Q: What does optB86b-vdW give for Ge3C2 (space group #44) (pressure: 4 GPa)?
A: The density of states within about 0.2 eV of the Fermi level is 0.143 states/eV per atom.

Q: What does LAK give for BaPbGe2O6 (space group #123) (remark: doubtful: it includes the strain energy of another functional's geometry)?
A: The energy of formation is -1.93 eV per atom.

Q: What does DFT-PBEsol give for Mn3Co5 (space group #229)?
A: The energy of formation is 0.06 eV per atom.

Task: estimate the MACE-MPA-0 (machine-learned potential) result for ZrMoSi4 (space group #22).
Answer: energy of formation -0.42 eV per atom

Q: What does DFT-HSE06 give for a two-dimensional (2D) nanosheet of SnBi2Se2Te2?
A: The calculated band gap is 0.45 eV.

Task: estimate the DFT-PBEsol result for Mg6Zn2Te7Se (space group #44) ((001) in-plane biaxial strain of -2.25%, no out-of-plane cell relaxation).
Answer: calculated smallest direct gap 0.530 eV

Task: estimate the DFT (LDA) result for ferruccite (NaBF4) (space group Cmcm) (+2% biaxial strain in the (001) plane).
Answer: calculated band gap 8.14 eV

Task: estimate the PBE+D4 result for LiBOTe (space group #25) (remark: doubtful: it includes the strain energy of another functional's geometry).
Answer: energy of formation -0.67 eV per atom

Task: estimate the rVV10 result for Al2TeSe (space group R3m).
Answer: lowest optical phonon at the zone centre (negative if imaginary) 55.67 cm⁻¹

Task: estimate the DFT (LDA) result for MoSSe (space group #186).
Answer: volume 18.1 Å³ per atom

Q: What does DFT-PBE give for ordered CdSe0.4Te0.6 (space group #160)?
A: The energy of formation is -0.50 eV per atom.

Task: estimate the DFT-PBE result for Sc2InN3 (space group P-3m1) (+2.4% biaxial strain in the (0001) plane) (remark: without LO-TO splitting).
Answer: top optical phonon 576 cm⁻¹